Calculated properties

formula; space group; case; functional; remark; result
amorphous In-Ga-Zn oxide (In:Ga:Zn = 3:1:1); -; "O atom (of a hydroxyl; neighbours In at 2.20 Å (which has 5 O), In at 2.26 Å (5 O), In at 2.36 Å (4 O); H at 0.972 Å; 0.97 Å from the defect) at an O vacancy holding two H (charge +2; as one H on metal and a hydroxyl; the missing O was bonded to 2 In and 2 Zn; nearest metals In at 2.0 Å, Zn at 2.2 Å, In at 2.4 Å, Zn at 2.7 Å and Zn at 3.1 Å)"; HSE06 on r2SCAN geometries; "such values missed their lab check; a learned potential made the glass"; "oxygen-17 quadrupolar coupling C_Q -5.01 MHz; electric field gradient asymmetry parameter 0.48"
clean (10-10)-oriented slab of wurtzite ZnO; -; ligand transfer O* + Hacnac → O-H* + acnac* (acnac = 4-iminopent-2-en-2-olate), which hands acnac to a top Zn atom (originally bonded to 3 O), surface area of 1.34 nm² per cell; HSE06-D3(BJ)//r2SCAN+rVV10; not checked against measurements; "intrinsic barrier from the adsorbed state 0.19 eV; transition-state energy relative to the separated reactants -1.56 eV; transition-state energy relative to the final state, ETS − EFS 0.09 eV"
homogeneous gas reaction TiI4 + SiCl2 → Ti(SiCl2I)I3 (bond insertion); -; -; ωB97X-D3(BJ); a species has a lower, rearranged form; "S(products) − S(reactants) at 298 K and 1 bar -160.7 J/(mol K); ΔZPE_rxn 5.0 kJ/mol"
MoSi2; I4/mmm; free-standing 0.78 nm thick (001) film, 6 atomic layers, both faces Si-terminated and cut 1.29 Å above the next Mo layer, with 9.7 O atoms/nm² adsorbed in an ordered layer on the top face, 300 K, current along [010]; RPBE on rescaled r2SCAN geometries; "not checked against measurements; partly reconstructed from the ideal cut"; "ballistic Landauer conductance per width 2.91 G₀/nm; ballistic conductance per unit cross-sectional area 0.286 ×10¹⁵ S/m²; ballistic conductance per unit area normalised by its bulk value 2.56; electrical conductivity normalized to the bulk value for the same constant relaxation time 1.27"
a-InGaZnO (In:Ga:Zn = 4:2:3); -; O atom (neighbours In at 2.05 Å (which has 5 O), In at 2.10 Å (5 O), In at 2.11 Å (6 O)), quenched, defect-free, sample ID 2, 1 eV broadening applied, energy calibrant: measured ZnO peak; LAK with a full core hole on r2SCAN geometries; "such values missed their lab check; a learned potential made the glass"; "photon energy at which the O K-edge absorption cross section first reaches 0.25 Mb 531.43 eV; O K-edge absorption centroid position in the 528–548 eV window 538.28 eV; O K-edge NEXAFS peak position (1st of 2) 532.8 eV; energy of the 2nd of 2 peaks in the O K-edge XANES 536.9 eV"
Ti vacancy on Al-terminated D022 Al3Ti(110); -; unreconstructed surface, lowest-energy termination; DFT-PBEsol; "the same calculation in r2SCAN missed its lab check on pure metals' adatoms; its lowest form is Al vacancy plus Al on Ti's site; a lower path may exist"; "migration energy along [-110] 3.61 eV; effective diffusion barrier along [-110], formation energy plus migration barrier, stoichiometric crystal at 300 °C 5.20 eV; diffusion barrier along [-110] measured from the lowest-energy metastable state on the pathway 3.52 eV; migration energy perpendicular to [-110] 3.61 eV; E_f + Em, diffusion ⊥ [-110], stoichiometric, 300 °C 5.20 eV; migration energy perpendicular to [-110] referenced to the lowest metastable state on the path 3.52 eV"
Ru(0001)-(2×2) with 0.25 ML of O in hcp sites; -; F atom (bonded to 3 Ru of the surface) of reacted CF (split into CO (with O from the slab, on Ru) and F (on Ru)), adsorption density 0.99 nm⁻²; RPBE ΔSCF on r2SCAN+rVV10 geometries; "its lab check passed, but had no case like this; other products may be lower"; EB(F 1s) (EF = 0, calibrated to one experimental line) 683.08 eV
HfO2/SiO2 gate stack on Si0.75Ge0.25(001) biaxially strained to Si; -; "O atom (bonded to 2 Si at 1.64 to 1.68 Å with an angle of 143°; 5.7 Å from the defect's centre; 0.1 Å into the Si0.75Ge0.25 from the Si0.75Ge0.25/SiO2 interface at the channel's upper face) at interstitial H (charge -1; 1.4 Å into the amorphous SiO2 from the Si0.75Ge0.25/SiO2 interface at the channel's upper face) in a stack"; PBEsol ΔSCF on HSE06 geometries; "atoms' shifts narrowly missed their lab check; one small model of the interface; the alloy is an ordered stand-in"; "O 1s CLS vs. the same atom with the defect absent -0.30 eV; O 1s ΔBE, initial-state part (with defect minus without, same atom) -0.28 eV; screening part of the defect-induced O 1s core-level shift (same atom, with vs. without the defect) -0.02 eV"
amorphous hydrogenated silicon carbonitride (a-SiCN:H) containing 21 at.% hydrogen (Si46N32C26H28 model); -; one He atom, lowest-energy site in one cell, centered 2.19 Å from the nearest atom of the pristine glass, shortest contact He–H 2.20 Å; rev-vdW-DF2 on r2SCAN+rVV10 geometries; "not checked against measurements; the glass is a bond-switching model"; binding energy of the dissolved species in the host (free gas as zero, negative if bound) -0.01 eV
MoN (molybdenum mononitride); Pnma, No. 62; Al in solid solution, chemical-potential range limited by precipitation of the pure elements or by vacancies forming spontaneously, without other compounds as competing phases; DFT-r2SCAN; "this method missed its lab check; the perfect host can distort, which makes this less sure; this route is in doubt"; "equilibrium activation energy Q for diffusion via Mo vacancies in the Mo-rich limit, measured from its lowest-energy site 3.37 eV; equilibrium activation energy Q for diffusion via Mo vacancies in the N-rich limit, measured from its lowest-energy site 2.34 eV"
3C-carborundum; -; substitutional Fe on the C site (Fe_C), defect charge +2, 2S = 2, off-center Fe (vacancy-interstitial-like geometry), phonon-carrier scattering not included; r2SCAN + T-matrix and Boltzmann transport; "this method missed its lab check on dopants that give free carriers; the defect's scattering is probably a little low; leaves out scattering by the defect's spin or reorientation; may not be converged in the phonon mesh"; "κL at 300 K with 1 × 10¹⁷ defects/cm³ 502 W/(m K); κL at 300 K with 1 × 10¹⁸ defects/cm³ 477 W/(m K); κph (T = 300 K, n_def = 1 × 10¹⁹ cm⁻³) 367 W/(m K); lattice contribution to the thermal conductivity at 300 K with 1 × 10²⁰ defects per cm³ 195 W/(m K)"
baddeleyite-type hafnium(IV) oxide; -; Sr-N pair (Sr_Hf–N_O), charge +2, at a 3-fold site of O, C1 symmetry, local vibrational mode: the highest of 2, mainly a stretch of O-N; DFT-r2SCAN; its lab check passed, but had no case like this; "harmonic frequency 1118 cm^-1; harmonic mode frequency ω (96-site supercell, Brillouin zone sampled at one point) 1134 cm^-1; harmonic vibrational frequency with the defect's ¹⁴N replaced by ¹⁵N 1095 cm^-1; harmonic vibrational frequency with ¹⁸O substituted for ¹⁶O at an O site 1.34 Å from the defect N atom 1098 cm^-1"
clean Si(111)-2×2 adatom surface; -; "reaction BH3(g) → BH2* + H* (dissociative adsorption; BH2 goes to the Si rest atom and H to the Si adatom) at an adatom and the nearest rest atom (bare Si and bare Si), A = 1.54 nm² per surface cell"; transition-state theory on rev-vdW-DF2//r2SCAN+rVV10; r2SCAN+rVV10 missed its lab check on barriers; "lg(k/s⁻¹), adsorbed state → TS, at 400 °C 7.5; lg(k/s⁻¹), adsorbed state → TS, at 600 °C 8.6; lg(k/s⁻¹), adsorbed state → TS, at 800 °C 9.3; lg(k/s⁻¹), adsorbed state → TS, at 1000 °C 9.8"
MgCp2 adsorbed on AlN(0001), with NH2 on three in four of the top Al atoms and NH3 on the rest; -; adsorbed without dissociation, 1.00/nm²; rev-vdW-DF2//r2SCAN+rVV10; "not checked against measurements; the slab has an unscreened polarization field"; adsorption energy, negative when adsorption is favourable -0.44 eV
the aqueous cleavage of the Si-O bond of Si(CH3)2(OH)-OSiH3 (a cluster model of a low-k organosilicate) by water (helped by H3PO4); -; 3 further explicit waters, etchant at 1 mol/L, associative path; r2SCAN-D4/SMD//B3LYP-D4; "this method missed its lab check; the change with temperature is unreliable"; "common logarithm of the transition-state theory (TST) rate per bond per second in 1 molar etchant at 80 °C -2.7; common logarithm of the transition-state theory (TST) rate per bond per second in 1 molar etchant at 160 °C -1.7"
RuAl (ruthenium monoaluminide); Pm-3m, No. 221; [010]-oriented step edge on the aluminum-terminated (100) face, unreconstructed, one layer high, from the vicinal (501) surface with terraces 14.9 Å wide, second lowest-energy edge termination in PBEsol at midway chemical potentials, whose least coordinated atom is Al with 8 neighbours, with 0.5 fewer Al atoms per period than the crystal and its terraces would have; r2SCAN+rVV10 on rescaled PBEsol geometries; such dipoles came out smaller than the few measured ones; dipole moment per step-edge period μ_step (positive for a work function decrease) -0.646 D